DFT results

Compound, Symmetry, System, Functional, "d(Si–Si) (most elongated Si–Si bond, tensile strain ε = 0%) [Å]", "d(Si–Si) (most elongated Si–Si bond, tensile strain ε = 1%) [Å]", "d(Si–Si) (most elongated Si–Si bond, tensile strain ε = 2.5%) [Å]", "d(Si–Si) (most elongated Si–Si bond, tensile strain ε = 5%) [Å]", "d(Si–Si) (most elongated Si–Si bond, tensile strain ε = 7.5%) [Å]", "d(Si–Si) (most elongated Si–Si bond, tensile strain ε = 10%) [Å]"
WSi2 (tungsten disilicide), I4/mmm, "C11b-type, [111] tensile loading, transverse and shear stresses relaxed", DFT-r2SCAN, 2.628, 2.651, 2.687, 2.749, 2.808, 2.861